First-principles data

| Crystal | Case | Functional | Remark | Result |
|---|---|---|---|---|
| the gas-phase ligand exchange Ru(CH3)Cp(CO)2 + Al(CH3)3 → Ru(CH3)2(CO)2 + Al(CH3)2Cp | - | transition-state theory with Eckart tunneling on PW6B95-D3(BJ)//ωB97X-D3(BJ) | not checked against measurements; in ωB97M-V at 300 °C it's limited by the products' separation, so only an upper bound | log10 of the rate constant in cm³ molecule⁻¹ s⁻¹ (100 °C, high-pressure limit) -35.4; log10 of the rate constant in cm³ molecule⁻¹ s⁻¹ (200 °C, high-pressure limit) -29.5; log10 of the rate constant in cm³ molecule⁻¹ s⁻¹ (300 °C, high-pressure limit) -25.7; log10 of the rate constant in cm³ molecule⁻¹ s⁻¹ (400 °C, high-pressure limit) -23.3 |
| the gas-phase protolysis Rh(EtCp)(cod) + HI → Rh(cod)I + EtCpH | EtCpH: 1-ethylcyclopentadiene, cod: 1,5-cyclooctadiene | transition-state theory with Eckart tunneling on ωB97M-V//ωB97X-D3(BJ) | this method missed its lab check on rates | log10 of the rate constant in cm³ molecule⁻¹ s⁻¹ (100 °C, high-pressure limit) -20.6; log10 of the rate constant in cm³ molecule⁻¹ s⁻¹ (200 °C, high-pressure limit) -19.1; log10 of the rate constant in cm³ molecule⁻¹ s⁻¹ (300 °C, high-pressure limit) -18.2; log10 of the rate constant in cm³ molecule⁻¹ s⁻¹ (400 °C, high-pressure limit) -17.5 |
| gas-phase abstraction W((CH3)3CN)2(N(CH3)2)2 + CH3 → W(CH3C(CH2)(CH3)N)((CH3)3CN)(N(CH3)2)2 + CH4 | - | transition-state theory with Eckart tunneling on PBE0-D3(BJ)//ωB97X-D3(BJ) | not checked against measurements | log10 of the rate constant in cm³ molecule⁻¹ s⁻¹ (100 °C, high-pressure limit) -17.7; log10 of the rate constant in cm³ molecule⁻¹ s⁻¹ (200 °C, high-pressure limit) -16.9; log10 of the rate constant in cm³ molecule⁻¹ s⁻¹ (300 °C, high-pressure limit) -16.3; log10 of the rate constant in cm³ molecule⁻¹ s⁻¹ (400 °C, high-pressure limit) -15.8 |
| gas-phase formation of Nb(CH$_{3}$O)$_{2}$Cl$_{3}$ and HCl from Nb(CH$_{3}$O)Cl$_{4}$ and CH$_{3}$OH by protonolysis | - | transition-state theory with Eckart tunneling on r²SCAN-D4//ωB97X-D3(BJ) | the same calculation in ωB97M-V missed its lab check on rates; overstated, as the saddle lies below the reactants | log10 of the rate constant in cm³ molecule⁻¹ s⁻¹ (100 °C, high-pressure limit) -12.7; log10 of the rate constant in cm³ molecule⁻¹ s⁻¹ (200 °C, high-pressure limit) -13.1; log10 of the rate constant in cm³ molecule⁻¹ s⁻¹ (300 °C, high-pressure limit) -13.3; log10 of the rate constant in cm³ molecule⁻¹ s⁻¹ (400 °C, high-pressure limit) -13.5 |
| gas-phase formation of SiH(CH$_{2}$CH$_{3}$)$_{3}$ and Zn(C$_{2}$H$_{5}$)Cl from SiHCl(CH$_{2}$CH$_{3}$)$_{2}$ and Zn(C$_{2}$H$_{5}$)$_{2}$ via ligand exchange | - | transition-state theory with Eckart tunneling on PBE0-D3(BJ)//ωB97X-D3(BJ) | not checked against measurements | log10 of the rate constant in cm³ molecule⁻¹ s⁻¹ (100 °C, high-pressure limit) -30.1; log10 of the rate constant in cm³ molecule⁻¹ s⁻¹ (200 °C, high-pressure limit) -27.3; log10 of the rate constant in cm³ molecule⁻¹ s⁻¹ (300 °C, high-pressure limit) -25.4; log10 of the rate constant in cm³ molecule⁻¹ s⁻¹ (400 °C, high-pressure limit) -24.0 |
| gas-phase oxidative addition Ru(cod)(CO)2 + SiH2Cl2 → Ru(SiH2Cl)(cod)Cl(CO)2 | cod: 1,5-cyclooctadiene | transition-state theory with Eckart tunneling on r²SCAN-D4//ωB97X-D3(BJ) | the same calculation in ωB97M-V missed its lab check on rates; overstated, as the saddle lies below the reactants; may be far slower at low pressure | log10 of the rate constant in cm³ molecule⁻¹ s⁻¹ (100 °C, high-pressure limit) -17.3; log10 of the rate constant in cm³ molecule⁻¹ s⁻¹ (200 °C, high-pressure limit) -17.1; log10 of the rate constant in cm³ molecule⁻¹ s⁻¹ (300 °C, high-pressure limit) -17.0; log10 of the rate constant in cm³ molecule⁻¹ s⁻¹ (400 °C, high-pressure limit) -16.8 |
| gas-phase protolysis Mo((CH3)3CN)2Cl2 + N2H4 → Mo((CH3)3CN)2(NH2NH)Cl + HCl | - | transition-state theory with Eckart tunneling on PW6B95-D3(BJ)//ωB97X-D3(BJ) | the same calculation in ωB97M-V missed its lab check on rates | log10 of the rate constant in cm³ molecule⁻¹ s⁻¹ (100 °C, high-pressure limit) -18.5; log10 of the rate constant in cm³ molecule⁻¹ s⁻¹ (200 °C, high-pressure limit) -17.6; log10 of the rate constant in cm³ molecule⁻¹ s⁻¹ (300 °C, high-pressure limit) -17.1; log10 of the rate constant in cm³ molecule⁻¹ s⁻¹ (400 °C, high-pressure limit) -16.7 |
| the gas-phase protolysis Ga(CH3)F2 + HF → GaF3 + CH4 | - | transition-state theory with Eckart tunneling on PBE0-D3(BJ)//ωB97X-D3(BJ) | the same calculation in ωB97M-V missed its lab check on rates | log10 of the rate constant in cm³ molecule⁻¹ s⁻¹ (100 °C, high-pressure limit) -19.3; log10 of the rate constant in cm³ molecule⁻¹ s⁻¹ (200 °C, high-pressure limit) -18.1; log10 of the rate constant in cm³ molecule⁻¹ s⁻¹ (300 °C, high-pressure limit) -17.2; log10 of the rate constant in cm³ molecule⁻¹ s⁻¹ (400 °C, high-pressure limit) -16.5 |
| gas-phase abstraction Ru(cymene)(chd) + OH → Ru(cyclo[CH2CHCHCHCHCH])(cymene) + H2O | chd: 1,3-cyclohexadiene, cymene: p-cymene | transition-state theory with Eckart tunneling on PBE0-D3(BJ)//ωB97X-D3(BJ) | not checked against measurements; overstated, as the saddle lies below the reactants | log10 of the rate constant in cm³ molecule⁻¹ s⁻¹ (100 °C, high-pressure limit) -10.8; log10 of the rate constant in cm³ molecule⁻¹ s⁻¹ (200 °C, high-pressure limit) -11.2; log10 of the rate constant in cm³ molecule⁻¹ s⁻¹ (300 °C, high-pressure limit) -11.5; log10 of the rate constant in cm³ molecule⁻¹ s⁻¹ (400 °C, high-pressure limit) -11.7 |
| gas-phase ligand swap Nb(N(CH$_{3}$)$_{2}$)5 + SiH$_{2}$Cl$_{2}$ → Nb(N(CH$_{3}$)$_{2}$)4Cl + SiH$_{2}$ClN(CH$_{3}$)$_{2}$ | - | transition-state theory with Eckart tunneling on PW6B95-D3(BJ)//ωB97X-D3(BJ) | not checked against measurements | log10 of the rate constant in cm³ molecule⁻¹ s⁻¹ (100 °C, high-pressure limit) -19.3; log10 of the rate constant in cm³ molecule⁻¹ s⁻¹ (200 °C, high-pressure limit) -18.8; log10 of the rate constant in cm³ molecule⁻¹ s⁻¹ (300 °C, high-pressure limit) -18.5; log10 of the rate constant in cm³ molecule⁻¹ s⁻¹ (400 °C, high-pressure limit) -18.2 |
| protonolysis channel of the gas-phase RuCl4 + (CH3)3CNH2 reaction leading to Ru((CH3)3CNH)Cl3 + HCl | - | transition-state theory with Eckart tunneling on r²SCAN-D4//ωB97X-D3(BJ) | the same calculation in ωB97M-V missed its lab check on rates; a ground state's spin is unsure | log10 of the rate constant in cm³ molecule⁻¹ s⁻¹ (100 °C, high-pressure limit) -18.7; log10 of the rate constant in cm³ molecule⁻¹ s⁻¹ (200 °C, high-pressure limit) -17.9; log10 of the rate constant in cm³ molecule⁻¹ s⁻¹ (300 °C, high-pressure limit) -17.3; log10 of the rate constant in cm³ molecule⁻¹ s⁻¹ (400 °C, high-pressure limit) -16.9 |
| gas-phase reaction WF6 + Si(OH)(OSiH3)3 → W(OH)F5 + SiF(OSiH3)3 | second reactant: a molecular model of a lone silanol; surface modeled: silica | transition-state theory with Eckart tunneling on ωB97M-V//ωB97X-D3(BJ) | not checked against measurements; a lower saddle may exist | log10 of the rate constant in cm³ molecule⁻¹ s⁻¹ (100 °C, high-pressure limit) -25.1; log10 of the rate constant in cm³ molecule⁻¹ s⁻¹ (200 °C, high-pressure limit) -23.4; log10 of the rate constant in cm³ molecule⁻¹ s⁻¹ (300 °C, high-pressure limit) -22.2; log10 of the rate constant in cm³ molecule⁻¹ s⁻¹ (400 °C, high-pressure limit) -21.4 |
| gas-phase formation of Si(CH$_{3}$)(OH)$_{3}$ and CH$_{4}$ from Si(CH$_{3}$)$_{2}$(OH)$_{2}$ and H$_{2}$O by protonolysis | - | transition-state theory with Eckart tunneling on ωB97M-V//ωB97X-D3(BJ) | this method missed its lab check on rates | log10 of the rate constant in cm³ molecule⁻¹ s⁻¹ (100 °C, high-pressure limit) -37.7; log10 of the rate constant in cm³ molecule⁻¹ s⁻¹ (200 °C, high-pressure limit) -32.9; log10 of the rate constant in cm³ molecule⁻¹ s⁻¹ (300 °C, high-pressure limit) -29.7; log10 of the rate constant in cm³ molecule⁻¹ s⁻¹ (400 °C, high-pressure limit) -27.5 |
| gas-phase formation of SiClF$_{3}$ and TiCl$_{3}$F from SiF$_{4}$ and TiCl$_{4}$ via ligand exchange | - | transition-state theory with Eckart tunneling on PW6B95-D3(BJ)//ωB97X-D3(BJ) | not checked against measurements | log10 of the rate constant in cm³ molecule⁻¹ s⁻¹ (100 °C, high-pressure limit) -26.6; log10 of the rate constant in cm³ molecule⁻¹ s⁻¹ (200 °C, high-pressure limit) -23.9; log10 of the rate constant in cm³ molecule⁻¹ s⁻¹ (300 °C, high-pressure limit) -22.1; log10 of the rate constant in cm³ molecule⁻¹ s⁻¹ (400 °C, high-pressure limit) -20.9 |
| gas-phase formation of Hf(CH$_{3}$S)Cl$_{3}$ and HCl from HfCl$_{4}$ and CH$_{3}$SH by protonolysis | - | transition-state theory with Eckart tunneling on PBE0-D3(BJ)//ωB97X-D3(BJ) | the same calculation in ωB97M-V missed its lab check on rates | log10 of the rate constant in cm³ molecule⁻¹ s⁻¹ (100 °C, high-pressure limit) -20.6; log10 of the rate constant in cm³ molecule⁻¹ s⁻¹ (200 °C, high-pressure limit) -19.2; log10 of the rate constant in cm³ molecule⁻¹ s⁻¹ (300 °C, high-pressure limit) -18.2; log10 of the rate constant in cm³ molecule⁻¹ s⁻¹ (400 °C, high-pressure limit) -17.5 |
| gas-phase protolysis Ni(CH2CHCH2)Cp + HBr → NiCpBr + CH3CHCH2 | - | transition-state theory with Eckart tunneling on ωB97M-V//ωB97X-D3(BJ) | this method missed its lab check on rates; needs a change of spin, so may be far slower; another path, which needs no crossing of spins, may set the rate | log10 of the rate constant in cm³ molecule⁻¹ s⁻¹ (100 °C, triplet path, high-pressure limit) -21.0; log10 of the rate constant in cm³ molecule⁻¹ s⁻¹ (200 °C, triplet path, high-pressure limit) -19.0; log10 of the rate constant in cm³ molecule⁻¹ s⁻¹ (300 °C, triplet path, high-pressure limit) -17.6; log10 of the rate constant in cm³ molecule⁻¹ s⁻¹ (400 °C, triplet path, high-pressure limit) -16.7 |
| gas-phase formation of RhI$_{3}$ and HCl from RhClI$_{2}$ and HI by protonolysis | - | transition-state theory with Eckart tunneling on PBE0-D3(BJ)//ωB97X-D3(BJ) | the same calculation in ωB97M-V missed its lab check on rates; a ground state's spin is unsure; overstated, as the saddle lies below the reactants | log10 of the rate constant in cm³ molecule⁻¹ s⁻¹ (100 °C, high-pressure limit) -9.7; log10 of the rate constant in cm³ molecule⁻¹ s⁻¹ (200 °C, high-pressure limit) -9.7; log10 of the rate constant in cm³ molecule⁻¹ s⁻¹ (300 °C, high-pressure limit) -10.0; log10 of the rate constant in cm³ molecule⁻¹ s⁻¹ (400 °C, high-pressure limit) -10.4 |
| gas-phase formation of AlI$_{3}$ and HF from AlFI$_{2}$ and HI by protonolysis | - | transition-state theory with Eckart tunneling on ωB97M-V//ωB97X-D3(BJ) | this method missed its lab check on rates | log10 of the rate constant in cm³ molecule⁻¹ s⁻¹ (100 °C, high-pressure limit) -15.5; log10 of the rate constant in cm³ molecule⁻¹ s⁻¹ (200 °C, high-pressure limit) -14.9; log10 of the rate constant in cm³ molecule⁻¹ s⁻¹ (300 °C, high-pressure limit) -14.6; log10 of the rate constant in cm³ molecule⁻¹ s⁻¹ (400 °C, high-pressure limit) -14.4 |
| the gas-phase protolysis WCl4F2 + HF → WCl3F3 + HCl | - | transition-state theory with Eckart tunneling on CCSD(T)//ωB97X-D3(BJ) | the same calculation in ωB97M-V missed its lab check on rates; its basis overbinds saddles with such heavy atoms, so the barrier is probably too low | log10 of the rate constant in cm³ molecule⁻¹ s⁻¹ (100 °C, high-pressure limit) -23.5; log10 of the rate constant in cm³ molecule⁻¹ s⁻¹ (200 °C, high-pressure limit) -21.3; log10 of the rate constant in cm³ molecule⁻¹ s⁻¹ (300 °C, high-pressure limit) -19.8; log10 of the rate constant in cm³ molecule⁻¹ s⁻¹ (400 °C, high-pressure limit) -18.8 |
| vapor-phase conversion of Pt(CH$_{3}$)$_{2}$(CO) into PtH(CH$_{3}$)$_{2}$(OH)(CO) via H$_{2}$O oxidative addition | - | transition-state theory with Eckart tunneling on CCSD(T)//ωB97X-D3(BJ) | the same calculation in ωB97M-V missed its lab check on rates; may be far slower at low pressure; its basis overbinds saddles with such heavy atoms, so the barrier is probably too low | log10 of the rate constant in cm³ molecule⁻¹ s⁻¹ (100 °C, high-pressure limit) -28.0; log10 of the rate constant in cm³ molecule⁻¹ s⁻¹ (200 °C, high-pressure limit) -25.0; log10 of the rate constant in cm³ molecule⁻¹ s⁻¹ (300 °C, high-pressure limit) -22.9; log10 of the rate constant in cm³ molecule⁻¹ s⁻¹ (400 °C, high-pressure limit) -21.4 |
| the gas-phase ligand exchange VOCl3 + Al(C2H5)3 → VO(C2H5)Cl2 + Al(C2H5)2Cl | - | transition-state theory with Eckart tunneling on ωB97M-V//ωB97X-D3(BJ) | not checked against measurements; a lower saddle may exist; one step's saddle wasn't found in DFT; overstated, as the saddle lies below the reactants | log10 of the rate constant in cm³ molecule⁻¹ s⁻¹ (100 °C, high-pressure limit) -14.7; log10 of the rate constant in cm³ molecule⁻¹ s⁻¹ (200 °C, high-pressure limit) -14.9; log10 of the rate constant in cm³ molecule⁻¹ s⁻¹ (300 °C, high-pressure limit) -15.1; log10 of the rate constant in cm³ molecule⁻¹ s⁻¹ (400 °C, high-pressure limit) -15.1 |
| the gas-phase protolysis SiHF(CH3)2 + HF → SiHF2CH3 + CH4 | - | transition-state theory with Eckart tunneling on PBE0-D3(BJ)//ωB97X-D3(BJ) | the same calculation in ωB97M-V missed its lab check on rates | log10 of the rate constant in cm³ molecule⁻¹ s⁻¹ (100 °C, high-pressure limit) -29.8; log10 of the rate constant in cm³ molecule⁻¹ s⁻¹ (200 °C, high-pressure limit) -26.3; log10 of the rate constant in cm³ molecule⁻¹ s⁻¹ (300 °C, high-pressure limit) -24.1; log10 of the rate constant in cm³ molecule⁻¹ s⁻¹ (400 °C, high-pressure limit) -22.4 |
| the gas-phase ligand exchange RuOF4 + AlH(CH3)2 → RuH(O)F3 + Al(CH3)2F | - | transition-state theory with Eckart tunneling on CCSD(T)//ωB97X-D3(BJ) | not checked against measurements; a far lower saddle may exist; overstated, as the saddle lies below the reactants; its basis overbinds saddles with such heavy atoms, so the barrier is probably too low | log10 of the rate constant in cm³ molecule⁻¹ s⁻¹ (100 °C, high-pressure limit) -9.8; log10 of the rate constant in cm³ molecule⁻¹ s⁻¹ (200 °C, high-pressure limit) -10.7; log10 of the rate constant in cm³ molecule⁻¹ s⁻¹ (300 °C, high-pressure limit) -11.3; log10 of the rate constant in cm³ molecule⁻¹ s⁻¹ (400 °C, high-pressure limit) -11.7 |
| vapour-phase ligand metathesis Pt(CH$_{3}$)$_{2}$(1,5-C8H12) + Al(CH$_{3}$)$_{2}$Cl → Pt(CH$_{3}$)Cl(1,5-C8H12) + Al(CH$_{3}$)$_{3}$ | cod: 1,5-cyclooctadiene | transition-state theory with Eckart tunneling on PBE0-D3(BJ)//ωB97X-D3(BJ) | not checked against measurements; part of the path wasn't followed, so the barrier may be higher; overstated, as the saddle lies below the reactants | log10 of the rate constant in cm³ molecule⁻¹ s⁻¹ (100 °C, high-pressure limit) -16.7; log10 of the rate constant in cm³ molecule⁻¹ s⁻¹ (200 °C, high-pressure limit) -16.4; log10 of the rate constant in cm³ molecule⁻¹ s⁻¹ (300 °C, high-pressure limit) -16.3; log10 of the rate constant in cm³ molecule⁻¹ s⁻¹ (400 °C, high-pressure limit) -16.2 |
| the gas-phase oxidative addition CoH(PF3)3 + SiH2Cl2 → CoH(SiH2Cl)Cl(PF3)3 | - | transition-state theory with Eckart tunneling on PW6B95-D3(BJ)//ωB97X-D3(BJ) | the same calculation in ωB97M-V missed its lab check on rates; overstated, as the saddle lies below the reactants; may be far slower at low pressure | log10 of the rate constant in cm³ molecule⁻¹ s⁻¹ (100 °C, high-pressure limit) -15.4; log10 of the rate constant in cm³ molecule⁻¹ s⁻¹ (200 °C, high-pressure limit) -15.6; log10 of the rate constant in cm³ molecule⁻¹ s⁻¹ (300 °C, high-pressure limit) -15.7; log10 of the rate constant in cm³ molecule⁻¹ s⁻¹ (400 °C, high-pressure limit) -15.8 |
| gas-phase protolysis SiH3N(CH3)2 + (CH3)3CNH2 → SiH2(N(CH3)2)(NHC(CH3)3) + H2 | - | transition-state theory with Eckart tunneling on PBE0-D3(BJ)//ωB97X-D3(BJ) | the same calculation in ωB97M-V missed its lab check on rates | log10 of the rate constant in cm³ molecule⁻¹ s⁻¹ (100 °C, high-pressure limit) -32.6; log10 of the rate constant in cm³ molecule⁻¹ s⁻¹ (200 °C, high-pressure limit) -29.3; log10 of the rate constant in cm³ molecule⁻¹ s⁻¹ (300 °C, high-pressure limit) -27.1; log10 of the rate constant in cm³ molecule⁻¹ s⁻¹ (400 °C, high-pressure limit) -25.4 |
| the gas-phase protolysis SiBr4 + HN(CH3)2 → SiBr3N(CH3)2 + HBr | - | transition-state theory with Eckart tunneling on PBE0-D3(BJ)//ωB97X-D3(BJ) | the same calculation in ωB97M-V missed its lab check on rates | log10 of the rate constant in cm³ molecule⁻¹ s⁻¹ (100 °C, high-pressure limit) -16.8; log10 of the rate constant in cm³ molecule⁻¹ s⁻¹ (200 °C, high-pressure limit) -16.4; log10 of the rate constant in cm³ molecule⁻¹ s⁻¹ (300 °C, high-pressure limit) -16.1; log10 of the rate constant in cm³ molecule⁻¹ s⁻¹ (400 °C, high-pressure limit) -15.9 |
| gas-phase ligand exchange SiHCl$_{3}$ + Si(CH$_{3}$)$_{3}$[N(CH$_{3}$)$_{2}$] ⟶ SiHCl$_{2}$N(CH$_{3}$)$_{2}$ + SiCl(CH$_{3}$)$_{3}$ | - | transition-state theory with Eckart tunneling on ωB97M-V//ωB97X-D3(BJ) | not checked against measurements; part of the path wasn't followed, so the barrier may be higher | log10 of the rate constant in cm³ molecule⁻¹ s⁻¹ (100 °C, high-pressure limit) -29.6; log10 of the rate constant in cm³ molecule⁻¹ s⁻¹ (200 °C, high-pressure limit) -27.0; log10 of the rate constant in cm³ molecule⁻¹ s⁻¹ (300 °C, high-pressure limit) -25.2; log10 of the rate constant in cm³ molecule⁻¹ s⁻¹ (400 °C, high-pressure limit) -23.9 |
| the gas-phase ligand exchange Ta(C2H5)(CH3)3Cl + Zn(C2H5)2 → Ta(C2H5)2(CH3)3 + Zn(C2H5)Cl | - | transition-state theory with Eckart tunneling on ωB97M-V//ωB97X-D3(BJ) | not checked against measurements | log10 of the rate constant in cm³ molecule⁻¹ s⁻¹ (100 °C, high-pressure limit) -22.2; log10 of the rate constant in cm³ molecule⁻¹ s⁻¹ (200 °C, high-pressure limit) -21.4; log10 of the rate constant in cm³ molecule⁻¹ s⁻¹ (300 °C, high-pressure limit) -20.9; log10 of the rate constant in cm³ molecule⁻¹ s⁻¹ (400 °C, high-pressure limit) -20.4 |
| the gas-phase protolysis WOClI3 + HI → WOI4 + HCl | - | transition-state theory with Eckart tunneling on PW6B95-D3(BJ)//ωB97X-D3(BJ) | the same calculation in ωB97M-V missed its lab check on rates | log10 of the rate constant in cm³ molecule⁻¹ s⁻¹ (100 °C, high-pressure limit) -19.1; log10 of the rate constant in cm³ molecule⁻¹ s⁻¹ (200 °C, high-pressure limit) -18.1; log10 of the rate constant in cm³ molecule⁻¹ s⁻¹ (300 °C, high-pressure limit) -17.4; log10 of the rate constant in cm³ molecule⁻¹ s⁻¹ (400 °C, high-pressure limit) -16.9 |
| gas-phase formation of MoO(PH$_{2}$)Cl$_{3}$ and HCl from MoOCl$_{4}$ and PH$_{3}$ by protonolysis | - | transition-state theory with Eckart tunneling on PBE0-D3(BJ)//ωB97X-D3(BJ) | the same calculation in ωB97M-V missed its lab check on rates | log10 of the rate constant in cm³ molecule⁻¹ s⁻¹ (100 °C, high-pressure limit) -19.9; log10 of the rate constant in cm³ molecule⁻¹ s⁻¹ (200 °C, high-pressure limit) -18.6; log10 of the rate constant in cm³ molecule⁻¹ s⁻¹ (300 °C, high-pressure limit) -17.7; log10 of the rate constant in cm³ molecule⁻¹ s⁻¹ (400 °C, high-pressure limit) -17.0 |
| vapor-phase conversion of Pt(CH$_{3}$)$_{2}$(CO)$_{2}$ into PtH(SiHCl$_{2}$)(CH$_{3}$)$_{2}$(CO)$_{2}$ via SiH$_{2}$Cl$_{2}$ oxidative addition | - | transition-state theory with Eckart tunneling on PBE0-D3(BJ)//ωB97X-D3(BJ) | the same calculation in ωB97M-V missed its lab check on rates; may be far slower at low pressure | log10 of the rate constant in cm³ molecule⁻¹ s⁻¹ (100 °C, high-pressure limit) -25.5; log10 of the rate constant in cm³ molecule⁻¹ s⁻¹ (200 °C, high-pressure limit) -23.4; log10 of the rate constant in cm³ molecule⁻¹ s⁻¹ (300 °C, high-pressure limit) -22.0; log10 of the rate constant in cm³ molecule⁻¹ s⁻¹ (400 °C, high-pressure limit) -21.0 |